## Rh(111): cyclo[C(CF₃)CHC(CF₃)OSiHO]* → cyclo[C(CF₃)CHC(CF₃)OSiO]* + H*
harmonic transition-state theory on optB88-vdW//rev-vdW-DF2 results
remark: the same calculation in rev-vdW-DF2 missed its lab check on barriers
log10 of the forward rate constant in s⁻¹ (200 °C): 9.6
log10 of the forward rate constant in s⁻¹ (300 °C): 10.3
log10 of the forward rate constant in s⁻¹ (400 °C): 10.9
log10 of the backward rate constant in s⁻¹ (300 °C, per site at unit coverages): 11.5

## decomposition of surface-bound CH₃C(CH)O to surface-bound CH₃C(C)O and hydrogen adatom on Ru(101̄5)
harmonic transition-state theory on RPBE//rev-vdW-DF2 results
log10 of the forward rate constant in s⁻¹ (200 °C): 12.9
log10 of the forward rate constant in s⁻¹ (300 °C): 12.9
log10 of the forward rate constant in s⁻¹ (400 °C): 13.0
log10 of the backward rate constant in s⁻¹ (300 °C, per site at unit coverages): 5.3

## H* + SiBr* → Si* + HBr* on Mo(321)
harmonic transition-state theory on rev-vdW-DF2 results
remark: this method missed its lab check on barriers; probably too high; only an estimate, as no saddle converged
log10 of the forward rate constant in s⁻¹ (200 °C, per site at unit coverages): -7.0
log10 of the forward rate constant in s⁻¹ (300 °C, per site at unit coverages): -3.2
log10 of the forward rate constant in s⁻¹ (400 °C, per site at unit coverages): -0.6
log10 of the backward rate constant in s⁻¹ (300 °C, per site at unit coverages): 1.2

## reaction Ir(EtCp)(chd)* + O* → Ir(cyclo[C(CHCH3)CHCHCHCH])(chd)* + OH* on Ir(111), chd: 1,3-cyclohexadiene
harmonic transition-state theory on RPBE//rev-vdW-DF2 results
log10 of the forward rate constant in s⁻¹ (200 °C, per site at unit coverages): 3.5
log10 of the forward rate constant in s⁻¹ (300 °C, per site at unit coverages): 5.4
log10 of the forward rate constant in s⁻¹ (400 °C, per site at unit coverages): 6.8
log10 of the backward rate constant in s⁻¹ (300 °C, per site at unit coverages): -3.8